Crystal & Symmetry & Case & Method & Remark & Result \\
\hline
delafossite LaCuO2 & R-3m & +2.4% biaxial strain in the (0001) plane & rev-vdW-DF2 & - & calculated electronic band gap 2.38 eV \\
AuGeP₃Si & #8 & - & PBEsol & - & density of states within about 0.2 eV of the Fermi energy 0.122 states/eV per atom; Hill shear modulus 39.88 GPa; Young's modulus (Voigt–Reuss–Hill average) 104.5 GPa; VRH Poisson's ratio 0.311; isotropic aggregate V_P 5.141 km s⁻¹; isotropic aggregate V_S 2.695 km s⁻¹ \\
anti-CdI2-type CTa₂ & - & [112̄0]–[11̄00] shear strain: +3.6% & r2SCAN & - & mean nearest-neighbour distance 2.167 Å; min. C–1NN distance 2.167 Å; longest C–neighbour distance in the first coordination sphere 2.213 Å \\
KS₂Y & #166 & (112̄0) in-plane biaxial strain of +2% & PBEsol & - & strain energy per atom 5.902 meV/atom; mean in-plane normal stress in the tension-positive convention 1.831 GPa \\
Ag₂Cu₂Rh & #12 & - & optB88-vdW & - & mean atomic volume 14.8 Å³ per atom \\
Y3InN & Pm-3m & +0.75% biaxial strain in the (001) plane & r2SCAN & - & mean atomic volume 22.5 Å³ per atom \\
AgIn₂LiS₂Se₂ & #5 & - & HLE17 & doubtful & harmonic mean of the directional hole effective masses 0.665 m_e \\
Cu₄Mg₃Y & #123 & - & PBEsol & - & density of states within about 0.2 eV of the Fermi energy 0.496 states/eV per atom; Hill shear modulus 31.38 GPa; Young's modulus (Voigt–Reuss–Hill average) 82.67 GPa; C11 140.2 GPa; C12 23.79 GPa; C13 61.71 GPa \\
Ba₂La₂O₂S₃ & #12 & - & PBEsol & doubtful: it relaxed to a cell whose proportions differ from the given one's by over 8% & static dielectric constant κ 16.1 \\
ScAgZn2 & F-43m & - & PBEsol & - & mean atomic volume 16.2 Å³ per atom \\
C₆GeSi₃ & #8 & - & HSE06 & - & mean atomic volume 10.0 Å³ per atom \\
CsGaInO₄Rb & #82 & under 6 GPa pressure & PBEsol & - & wavenumber of the lowest-lying optical phonon at the Brillouin zone centre (negative if imaginary) 83.44 cm⁻¹; mean electronic dielectric constant ε_∞ 3.782; zero-frequency electronic refractive index (directional average) 1.945; birefringence n_∥ − n_⊥ relative to the optic axis -0.060 \\
GaAl2P3 & I-4m2 & -2% biaxial strain in the (001) plane & PBEsol & - & strain energy per atom 7.058 meV/atom; mean in-plane normal stress in the tension-positive convention -2.791 GPa \\
CsH₂K & #160 & - & SCAN & - & calculated direct band gap 3.122 eV \\
SrIn2S4 & I422 & - & r2SCAN+D3(BJ)-ATM & - & formation energy per atom -1.31 eV/atom \\
Al₂GaN₄Sc & #65 & under 12 GPa pressure & r2SCAN+rVV10 & - & calculated electronic band gap 2.60 eV \\